Computed values

When Zr(NEtMe)4 adsorbed on bare Al(111) (molecular adsorption, coverage 0.69 nm⁻²) is calculated with rev-vdW-DF2, the shortest bond length between an N atom of the adsorbate and an Al atom of the surface is 1.99 Å.